Simulation summary

r2SCAN meta-GGA run on F at the Σ5 (310)[001] symmetric tilt grain boundary in fcc Ir, substitutional (Ir replaced), solute loading 1.07 atoms per nm² finished: minimum F-Ir internuclear distance = 2.26 Å, Bader charge of the F solute = -0.66 e, dilation normal to the GB plane relative to the clean GB = -0.01 Å